First-principles data

crystal & symmetry & functional & result \\
\hline
Ba2O3 & No. 99 & r2SCAN & net moment 0.00 μB per atom \\
CdCl4Na2 & No. 55 & r2SCAN+rVV10 & energy of formation -1.84 eV per atom \\
ILuO3Th & No. 129 & r2SCAN+rVV10 & lowest optical vibration at Γ 42 cm⁻¹; highest vibration at Γ, with the longitudinal shift 597 cm⁻¹; least principal static permittivity 7.91 \\
Li3Zn & No. 225 & r2SCAN, from the optical spectrum & plasma energy of the free electrons 6.97 eV \\
BS2Tl & No. 166 & HSE06 with spin-orbit coupling & excess of the least direct gap over the band gap by HSE06 with spin-orbit coupling 0.16 eV; narrowing of HSE06's band gap by spin-orbit coupling 0.10 eV \\
KZn4AsP2 & R-3m & r2SCAN & mean electron mass 0.32 electron masses \\
CsGeI3 & Pmn21 & r2SCAN with spin-orbit coupling & overall share of the conduction edge's spins on one axis in r2SCAN 87 %; valley splitting of the valence edge in r2SCAN 0.000 meV \\
InK2NaP2 & No. 72 & GW (G0W0@r2SCAN) & calculated band gap 2.23 eV \\
CCdMgTi2 & No. 156 & PBEsol & net moment 0.00 μB per atom \\
CuGe3La & No. 107 & r2SCAN & density 7.09 g/cm³; energy above competing phases 102 meV/atom; cohesive energy 4.33 eV/atom; states at Fermi level 0.31 per eV per atom \\
Cs3CaF5 & Immm & r2SCAN & electronic permittivity 2.23; lowest optical vibration 30 cm⁻¹; top vibration frequency 457 cm⁻¹ \\
octalithium plumbate (Li8PbO6) & No. 148 & r2SCAN & density 4.33 g/cm³; energy above competing phases -7 meV/atom; cohesive energy 4.01 eV/atom \\
N4RbReSi & No. 173 & r2SCAN, static, by perturbation theory & powder's static d 6.37 pm/V; static d for like polarisations in the best direction 10.23 pm/V \\
Pd2Te & No. 63 & r2SCAN & spin polarisation of the current, negative for the minority spin 0.0 %; lowest plasma frequency of any direction 3.65 eV; highest plasma frequency of any direction 4.86 eV; resistivity times mean free path 14.4 10⁻¹⁶ Ω m²; resistivity times mean free path, along the best axis 10.6 10⁻¹⁶ Ω m²; resistivity times mean free path, along the worst axis 18.0 10⁻¹⁶ Ω m² \\
CCaN2Th2 & No. 164 & r2SCAN & calculated gap's slope with the logarithm of the volume 4.90 eV; gap's slope with pressure -37.3 meV per GPa; calculated least direct gap's slope with the logarithm of the volume 4.90 eV \\
Ba3Pb5S8 & No. 25 & r2SCAN+rVV10 & density-of-states mass of the electrons 0.90 mₑ; electron mass in the lightest direction 0.26 mₑ; electron mass in the heaviest direction 1.41 mₑ; electrons' distance to the next band at their edge 0.15 eV; density-of-states mass of the holes 0.64 mₑ; hole mass in the lightest direction 0.41 mₑ \\